Calculated properties

GGA-PBEsol predicts that SnZnTe2 [No. 115] has a lowest optical phonon at the zone centre (negative if imaginary) of 28.28 cm⁻¹.

GGA-PBEsol gives In5N2P2As [No. 119] a volume of 21.5 Å³/atom.

GGA-PBE predicts that PbSrZr2O6 [P4/mmm] (at 6 GPa) has a change in volume of -3.537 %.

GGA-PBEsol predicts that VGa3 [No. 223] (remark: not the ground state; doubtful) has a density of states within about 0.2 eV of the Fermi level of 1.038 states/eV per atom, a spin polarisation near the Fermi level of 33.40 % and a largest spin moment on one atom of 1.830 μB.

GGA-PBE predicts that SnGe [No. 216] has a shear modulus (Hill average) of 29.32 GPa, a Young's modulus (Hill average) of 72.62 GPa, an elastic constant C11 of 74.53 GPa, an elastic constant C12 of 32.16 GPa and an elastic constant C44 of 36.45 GPa.

HSE06 hybrid DFT gives HfPtS4 [No. 10] ((100) in-plane biaxial strain of -1%) a computed smallest direct gap of 1.791 eV.

GGA-PBE predicts that half-Heusler LiZnAs [No. 216] has a lowest optical phonon at the zone centre (negative if imaginary) of 172.5 cm⁻¹.

GGA-PBE predicts that Cu2Ni3Sn2 [No. 8] ((100) in-plane biaxial strain of +1.2%) has a volume of 15.5 Å³/atom.

PBE+D3(BJ) gives LiOH [No. 129] (uniaxially strained by -0.8% along [110]) a lattice constant a of 3.492 Å, a density of 1.598 g/cm³, a mean distance to the nearest neighbour of 1.293 Å, a shortest distance from O to its first shell of neighbours of 0.969 Å, a longest distance from O to its first shell of neighbours of 0.969 Å and a mean transverse strain of 0.212 %. Experimentally, unstrained LiOH (PbO type, P4/nmm) has a = 3.56 Å. Experimentally, unstrained LiOH (tetragonal, P4/nmm) has a density of 1.46 g/cm³ (298 K).

PET-OMAD-S (machine-learned potential) gives Sn2CS [No. 194] a lowest optical phonon at the zone centre (negative if imaginary) of 21.05 cm⁻¹.

SCAN gives an isolated sheet of Mo3Se4 a work function of 4.87 eV.

PET-MAD-S 1.6 (machine-learned potential) gives Cd3Zn5S8 [No. 156] a volume of 21.6 Å³/atom.